When Mg$_5$BeNiO$_8$ in Immm is calculated with DFT (PBEsol), the cell volume per atom is 9.2 Å3/atom.

We ran hybrid DFT (HSE06) on Sc$_2$FeGa$_4$Sn$_2$ in I4/mmm (+1.5% (001) biaxial strain, out-of-plane dimension fixed) and found that its calculated band gap is 0.00 eV.

When TiMoMn$_4$ in F$\bar{4}$3m (under biaxial strain of +0.8% in the (001) plane) is calculated with v2-sregTM (remark: doubtful: the average over energy may be far from the value at the Fermi level itself, and can even change the other way), the DOS within ~0.2 eV of E$_F$ is 1.520 states/eV per atom.

We ran DFT (PBEsol) on TiNi$_3$ in P6$_3$/mmc and found that its DOS within ~0.2 eV of E$_F$ is 0.323 states/eV per atom and its E − E(I4/mmm) is -49.92 meV per atom.

We ran MACE-MPA-0+D3(BJ) (machine-learned potential) on Bi$_2$LaGaO$_6$ in R3 and found that its bulk elastic modulus is 95 GPa.

Experimentally, unstrained ZnS (zincblende, F-43m) has a band gap of 3.68 eV (300 K). When zinc sulphide in P3m1 (under biaxial strain of -1% in the (10$\bar{1}$0) plane) is calculated with hybrid DFT (HSE06), the calculated E$_g$ (direct) is 3.440 eV.

When VFeCoGa in F$\bar{4}$3m (+0.8% uniaxial deformation along [001]) is calculated with DFT (r2SCAN) (remark: doubtful), the cell volume per atom is 11.6 Å3/atom.

When CrCu3 in Pm-3m is calculated with r2SCAN+SOC (remark: not the ground state), the DOS within ~0.2 eV of E$_F$ is 0.401 states/eV per atom, the largest single-site spin moment (m$_{max}$) is 3.743 μ_B and the maximum on-site orbital magnetic moment (absolute value) is 0.014 μ_B.

When CoRu in P$\bar{3}$m1 is calculated with DFT (PBEsol), the theoretical density is 10.99 g/cm3, the average nearest-neighbor distance ⟨d$_{NN}$⟩ is 2.386 angstrom, the lattice parameter a is 4.090 angstrom, the c lattice constant is 10.01 angstrom and the average distance from the Ru site to its 8 nearest neighbors is 2.539 angstrom.

We ran DFT (PBEsol) on Pt4Cd3Al in I4/mmm and found that its formation energy is -0.49 eV atom⁻¹.

We ran PET-MAD-S 1.6 (machine-learned potential) on copper(I) telluride in P4/nmm (remark: doubtful: it includes the strain energy of another functional's geometry) and found that its E − E(C2/m) is 111.0 meV per atom.

When Nb$_2$V$_2$Cr$_6$CoNi in P2/m is calculated with DFT (r2SCAN), the formation energy is 0.16 eV atom⁻¹.

When SiSSe in P2221 is calculated with rev-vdW-DF2, the energy per atom referenced to the Pmm2 atomic arrangement is -13.46 meV per atom.

We ran PET-MAD-S 1.6+D3(BJ) (machine-learned potential) on CaAgTeBr in R$\bar{3}$m and found that its lowest q = 0 optical phonon frequency ν$_{opt}$ (minus sign if imaginary) is 29.57 cm⁻¹.

When MgZrPt in P$\bar{6}$2m is calculated with DFT (PBEsol), the lowest q = 0 optical phonon frequency ν$_{opt}$ (minus sign if imaginary) is 82.61 cm⁻¹.

We ran HSE06+BSE on LuGaB$_2$O$_6$ in R$\bar{3}$ (+3% (0001) biaxial strain, out-of-plane dimension fixed) (remark: doubtful) and found that its binding energy E$_b$ of the lowest-energy direct exciton is 0.842 eV, its optical gap (lowest bright exciton) is 5.696 eV and its n at 589 nm including e–h interaction is 1.936.